Within HISS, MoCuAl₂ (No. 123) is found to have a density of states within about 0.4 eV of the Fermi level of 0.196 states/eV per atom, a spin polarisation near the Fermi level of 33.98 % and a largest spin moment on one atom of 0.718 μB.
The neutral point defect Bᵢ in Y₃Cu₂Ga₇ (No. 166) (48-atom cell) was studied in PBEsol, where its density of states within about 0.4 eV of the Fermi level equals 0.328 states/eV per atom.
Within HSE06, a neutral Au vacancy in Mg2RhAu (Fm-3m) (32-atom cell) is found to have a density of states within about 0.4 eV of the Fermi level of 0.308 states/eV per atom.
Within r²SCAN+D3(BJ), NbSn₄S₈Se₂ (No. 164) is found to have a density of states within about 0.4 eV of the Fermi level of 0.168 states/eV per atom.
The point defect Ag_Au in CuPd₆AuSn₄ (No. 164) (1 in 4) was studied in HSE06, where its density of states within about 0.4 eV of the Fermi level equals 0.269 states/eV per atom.
Within r2SCAN, CoCuAl3 (R3m) is found to have a density of states within about 0.4 eV of the Fermi level of 0.437 states/eV per atom, a spin polarisation near the Fermi level of -27.21 % and a largest spin moment on one atom of 1.716 μB.
Within HSE06, BaCuBi (No. 187) is found to have a density of states within about 0.4 eV of the Fermi level of 0.134 states/eV per atom.
The point defect Sn_Si in Sc₃PdAl₃Si₂ (No. 157) (1 in 6) was studied in r²SCAN-L (remark: doubtful: the average over energy may be far from the value at the Fermi level itself, and can even change the other way), where its density of states within about 0.4 eV of the Fermi level equals 0.437 states/eV per atom.
Within HSE06, Cs₂HgF₆ (No. 225) (remark: doubtful: the run may have ended in a false, metastable or unconverged electronic or spin state) is found to have a density of states within about 0.4 eV of the Fermi level of 0.594 states/eV per atom.
Within r2SCAN, the point defect Na_Nb (8-fold site) in hexagonal Nb₅Si₃ (1 in 20) is found to have a density of states within about 0.4 eV of the Fermi level of 0.643 states/eV per atom.
Within LDA, the point defect Sn_W in WRh₃ (No. 194) (1 in 6) is found to have a density of states within about 0.4 eV of the Fermi level of 0.715 states/eV per atom.
Within r2SCAN, the neutral point defect v_W in W₂TiMoTe₈ (No. 1) (24-atom cell) is found to have a density of states within about 0.4 eV of the Fermi level of 0.636 states/eV per atom.